Compound, Space group, Case, Theory, Remark, Result
In4PAsSb2, "P-4m2, #115", "point defect Sn_{Sb}, site fraction 1/8", MACE-MPA-0 (machine-learned potential), -, substitution energy E_sub 0.41 eV
NiAgCu2Al6, P3m1, "(11-20) surface, 4.1 Å film", PBEsol, -, vacuum work function 4.55 eV
Rh3In (100), "I4/mmm, #139", 7.9 Å slab, rev-vdW-DF2, -, vacuum work function 5.05 eV
Hf2ZrTiSe8, C2/m, "In substituting for Hf, 1 in 8", HSE06+D3(BJ), doubtful: it includes the strain energy of another functional's geometry, substitution energy E_sub 3.89 eV
hexagonal lanthanum oxysulfide, -, "point defect As_{S}, doped with 25% arsenic and biaxially strained by +3% in the (0001) plane", MS2, -, net spin magnetisation per cell 1 μ_B; largest local spin magnetic moment μ_spin 0.324 μ_B
SnGe2Si9, "R3, #146", -, HSE06, -, calculated maximum bandgap in the neighbourhood of the Fermi energy 0.912 eV; calculated occupied-unoccupied gap 0.912 eV
CaHf3N4, "P63/mmc, #194", "point defect Nb_{Ca}, site fraction 1/6", HSEsol, -, "near-Fermi-level density of states (DOS, window half-width ≈ 0.4 eV) 0.205 states/eV per atom"
Ti4In2C, "I41/amd, #141", -, HSE06, doubtful: it includes the strain energy of another functional's geometry, formation energy -0.50 eV atom⁻¹
MnPd4Al5 (110), "P4/mmm, #123", 4.3 Å slab, r²SCAN, -, ⟨d_NN⟩ 2.585 Å; slab thickness between the outermost nuclei 2.254 Å; separation of the closest pair of atoms 2.550 Å
TiCu6GeSe8, I-4m2, -, PBEsol, -, "near-Fermi-level density of states (DOS, window half-width ≈ 0.4 eV) 0.528 states/eV per atom"
LaIn2Sn, "P4/mmm, #123", "point defect Sr_{La}, site fraction 1/8", r²SCAN, -, "near-Fermi-level density of states (DOS, window half-width ≈ 0.4 eV) 0.483 states/eV per atom"
ZnSnPSb (010), "Cc, #9", 8.4 Å slab, PBEsol, -, ionization potential 4.83 eV
Zr2CSi, Pmn21, "(100) surface, 9.6 Å film", r²SCAN, doubtful: it includes the strain energy of another functional's geometry, surface energy per unit area 1.49 J m⁻²
Al3P2Sb, Imm2, -, r²SCAN, -, formation energy -0.54 eV atom⁻¹
TiCuSn4, P4/mcc, "(101) surface, 6.3 Å film", HSE06, -, vacuum work function 4.01 eV
Ga7AlAs7Sb, "R3m, #160", "point defect Al_{As}^{×} (site 3 of 7), pure-element reservoirs, 48-atom supercell", BEEF-vdW, doubtful: it includes the strain energy of another functional's geometry, defect formation enthalpy ΔH_f 3.28 eV